DFT results

According to r2SCAN meta-GGA, O_i in wurtzite AlN (P6_3mc) (charge 0, atom: N with 1 O at 1.47 Å and 3 Al at 1.84 to 2.00 Å, 1.5 Å from the defect) has a QTAIM atomic charge of N in the ground state of -1.41 e and a N Bader charge variation ΔQ with respect to the perfect lattice of 0.99 e.